| formula | space group | system | method | remark | result |
|---|---|---|---|---|---|
| GaSb | F-43m | Ni migration by the interstitial mechanism, zinc-blende, charge 0 | DFT-HSE06 | - | 3D migration barrier 0.42 eV |
| Sr₂GeO₄ | Fddd, #70 | C replacing O (C_O) | r2SCAN with HSE06 band edges | further charges may be stable | number of unpaired electrons per defect of charge +4 0.00; number of unpaired electrons per defect of charge +3 1; number of unpaired electrons per defect of charge +2 0.00; number of unpaired electrons per defect of charge +1 1; number of unpaired electrons per defect of charge 0 2; number of unpaired electrons per defect of charge -1 1 |
| corundum-type Ga₂O₃ | - | O vacancy (V_O), growth conditions most conducive to defect formation | r2SCAN with HSE06 band edges | further charges may be stable | formation energy in the +2 charge state with the Fermi level at the valence band maximum -4.38 eV; formation energy in the +1 charge state with the Fermi level at the valence band maximum -1.14 eV; formation energy in the 0 charge state with the Fermi level at the valence band maximum 1.95 eV |
| Pt₃B₂ | R-3c, #167 | (10-11) slab, Pt-terminated, with B beneath | DFT-r2SCAN | - | surface energy 1.87 J/m^2 |
| Ca₉Ge₃N₂ | P-3m1, #164 | (10-10) slab, terminated by a half-occupied layer of CaGe, with 2 Ca beneath | DFT-r2SCAN | - | Δz of surface Ca (positive away from the slab center) -0.30 Å; Δz of surface Ge (positive away from the slab center) -0.37 Å |
| Pr₂O₂Te | I4/mmm, #139 | self-trapped electron polaron | DFT-r2SCAN | no self-trapped carrier was found | self-trapping energy E_ST 0.00 eV |
| As₂Se₃ | C2/m, #12 | H in an interstitial position (Hᵢ), growth conditions most conducive to defect formation | r2SCAN+rVV10 with HSE06 band edges | - | defect formation energy with E_F halfway between the VBM and CBM 1.35 eV |
| Al₄MnZnSe₈ | P-4, #81 | (110) slab, terminated by MnAlSe₂ (out of ZnMnAl₂Se₄), with Al₂Se₄ beneath, from the bulk band edges | r2SCAN+rVV10 | - | IP 6.69 eV |
| ZnGaInO₄ | P2/m, #10 | Li–Li defect pair (Li_Zn–Li_Zn), alloy in an ordered configuration | DFT-HSE06 | - | binding energy for Li_Zn′ + Li_Zn× → (Li_Zn-Li_Zn)′ (energy cost of separating the pair) 0.23 eV; binding energy for Li_Zn′ + Li_Zn′ → (Li_Zn-Li_Zn)′′ (energy cost of separating the pair) -0.40 eV |
| B2 OsZr | - | - | DFT-r2SCAN | - | density of states at the Fermi level with spin-orbit coupling 0.18 per eV per atom; atomisation energy per atom including spin-orbit effects 7.30 eV/atom |
| NiIrO4 | I41md | - | DFT-r2SCAN | - | density of states at the Fermi level with spin-orbit coupling 0.34 per eV per atom; atomisation energy per atom including spin-orbit effects 4.70 eV/atom |
| GaAgP₂Se₆ | P-31c, #163 | - | r2SCAN+rVV10 | - | layer thickness between outermost atomic planes 3.42 Å; layer strain upon isolation from the bulk 0.0 %; interlayer distance in the bulk crystal 6.70 Å; distance of closest approach between atoms of different layers 3.83 Å |